Computed values

Compound  System  Functional  Remark  Enthalpy relative to the separated reactants at 298 K [kJ/mol]
reactant complex of the gas-phase ligand exchange Ir(CH2CHCHCH2)Cp + Al(CH3)3 → Ir(CH2CHCHCH2)(CH3) + Al(CH3)2Cp  singlet state  PW6B95-D3(BJ)//ωB97X-D3(BJ)  not checked against measurements  -60.2
precursor complex in the gas-phase ligand metathesis of AlH(CH3)2 with SiCl(CH3)3 giving AlH(CH3)Cl and Si(CH3)4  singlet state  ωB97M-V//ωB97X-D3(BJ)  not checked against measurements  -41.6
initial complex formed between Ta(NH2)3F2 and NH3 in the gas phase before protolytic cleavage to Ta(NH2)4F and HF  singlet state  r2SCAN-D4//ωB97X-D3(BJ)  not checked against measurements  -62.1
reactant complex of the gas-phase oxidative addition Mo(CH2CHCH2)Cp(CO) + CH4 → MoH(CH2CHCH2)(CH3)Cp(CO)  singlet state  ωB97M-V//ωB97X-D3(BJ)  not checked against measurements  -25.8
pre-reactive complex of the abstraction Al(C2H5)3 + F → Al(CH3CH)(C2H5)2 + HF in the gas phase  S = 1/2  r2SCAN-D4//ωB97X-D3(BJ)  not checked against measurements  -414.7
the reactant complex of the gas-phase abstraction Hf(N(CH3)2)4 + CH3 → Hf(CH3NCH2)(N(CH3)2)3 + CH4  doublet  r2SCAN-D4//ωB97X-D3(BJ)  not checked against measurements  -7.8
an intermediate of the gas-phase silylation Ir(Me-amd)(CO)2 + Si2H6 → Ir(SiH3)(CO)2 + SiH3N(C(CH3)(NCH3))(CH3)  singlet, whose only reacting bonds are the old Ir-N and the new Ir-Si; Me-amd: N,N'-dimethylacetamidinate  r2SCAN-D4//ωB97X-D3(BJ)  not checked against measurements  -92.4
pre-reaction complex of the gas-phase protolysis RhCl(CO)2 + CH3C(O)OH → Rh(CH3C(O)O)(CO)2 + HCl  singlet state  PW6B95-D3(BJ)//ωB97X-D3(BJ)  not checked against measurements  -133.1